DFT results

We ran MACE-MPA-0 (machine-learned potential) on Hf2NbO6 (P-3m1, No. 164) and found that its wavenumber of the lowest-lying optical phonon at the Brillouin zone centre (negative if imaginary) is 89.08 cm^-1. We ran PET-OMAD-S (machine-learned potential) on a sheet of PbSe and found that its wavenumber of the lowest-lying optical phonon at the Brillouin zone centre (negative if imaginary) is 34.16 cm^-1. When AgAu2 (Immm, No. 71) (ε_biax = -4.5% in the (001) plane) is calculated with DFT-LDA, the wavenumber of the lowest-lying optical phonon at the Brillouin zone centre (negative if imaginary) is 73.98 cm^-1. We ran GGA-PBEsol on Mg2SnTiO6 (Pmm2, No. 25) and found that its wavenumber of the lowest-lying optical phonon at the Brillouin zone centre (negative if imaginary) is -125.1 cm^-1. We ran DFT-LDA on AlBN2 (P-4m2) (+3.6% shear strain between [100] and [001]) and found that its wavenumber of the lowest-lying optical phonon at the Brillouin zone centre (negative if imaginary) is 434.8 cm^-1. When CoAl2 (P-3m1, No. 164) (at 4 GPa) is calculated with GGA-PBEsol, the wavenumber of the lowest-lying optical phonon at the Brillouin zone centre (negative if imaginary) is 181.1 cm^-1. We ran RPBE on MoRu (P4/mmm, No. 123) and found that its wavenumber of the lowest-lying optical phonon at the Brillouin zone centre (negative if imaginary) is 146.5 cm^-1. We ran GGA-PBEsol on LiNbO3-type lithium tantalate and found that its wavenumber of the lowest-lying optical phonon at the Brillouin zone centre (negative if imaginary) is 140.6 cm^-1, its relative permittivity ε_r (electronic contribution, averaged over directions) is 5.188, its static refractive index n(0) averaged over directions is 2.278 and its birefringence Δn (n_e − n_o) is 0.033. In experiments on LiTaO3 (R3c), the electronic permittivity is 4.497 (single crystal, in the basal plane, 300 K, polarized infrared reflectivity), the refractive index is 2.18 (single crystal, at 633 nm, listed as n0) and the size of the birefringence is 0.006 (single crystal, at 589 nm). We ran MACE-MPA-0 (machine-learned potential) on Na3Cu5O4 (Cm, No. 8) and found that its wavenumber of the lowest-lying optical phonon at the Brillouin zone centre (negative if imaginary) is 50.34 cm^-1. We ran MACE-MPA-0 (machine-learned potential) on Ba3LaPb2 (Immm, No. 71) and found that its wavenumber of the lowest-lying optical phonon at the Brillouin zone centre (negative if imaginary) is 29.12 cm^-1. We ran EAM (force field) on Pt3Au5 (P4mm) and found that its wavenumber of the lowest-lying optical phonon at the Brillouin zone centre (negative if imaginary) is 25.24 cm^-1. We ran PET-OMat-S (machine-learned potential) on ordered Sn0.2Ge0.8Se (R3m, No. 160) and found that its wavenumber of the lowest-lying optical phonon at the Brillouin zone centre (negative if imaginary) is 35.39 cm^-1. When NiAs-type platinum monobismuthide is calculated with r²SCAN, the wavenumber of the lowest-lying optical phonon at the Brillouin zone centre (negative if imaginary) is 66.97 cm^-1. When In3GaAl2Sb6 (P-4m2, No. 115) (ε_biax = +2% in the (001) plane) is calculated with GGA-PBEsol, the wavenumber of the lowest-lying optical phonon at the Brillouin zone centre (negative if imaginary) is 34.57 cm^-1. When IrCu (R-3m, No. 166) is calculated with SevenNet-l3i5 (machine-learned potential), the wavenumber of the lowest-lying optical phonon at the Brillouin zone centre (negative if imaginary) is 79.88 cm^-1. When MnZnCl2Br2 (C2/m, No. 12) is calculated with rVV10, the wavenumber of the lowest-lying optical phonon at the Brillouin zone centre (negative if imaginary) is 59.30 cm^-1.